Crystal	Space group	Case	Theory	Result
YPd₂Ge₂	I4/mmm	-	DFT-r2SCAN	density 8.13 g/cm³; energy above competing phases -22 meV/atom; cohesive energy 4.85 eV/atom; states at Fermi level 0.47 per eV per atom
ThIrGe₃	I4mm	(110) face	r2SCAN+rVV10	surface energy 1.31 J/m²